Calculated properties

With r²SCAN+rVV10, we obtain for ZrO2 (T phase, P42/nmc symmetry) (at the equilibrium lattice parameters) a mean Born dynamical charge of Zr of 5.45 e and a mean Born dynamical charge of O of -2.73 e.